First-principles data

When Al2 La6 N1 O1 (Fm3̄m) is calculated with r2SCAN+rVV10, the D(E) averaged from about 0.4 eV below to about 0.4 eV above EF is 0.523 states/eV per atom.
When substitutional copper on the nickel site (Cu_Ni) in Hf2 Ni1 (I4/mcm) (dopant: Cu, 25%) is calculated with DFT-PBEsol, the D(E) averaged from about 0.4 eV below to about 0.4 eV above EF is 1.105 states/eV per atom.